Computed values

When the (110) CsCl-type iron rhodium surface is calculated with DFT (r2SCAN), the surface energy is 2.10 J m⁻².
When the (100) monoclinic CrWF6 surface [P2_1/m, #11] is calculated with r2SCAN+U, the surface energy is 0.66 J m⁻².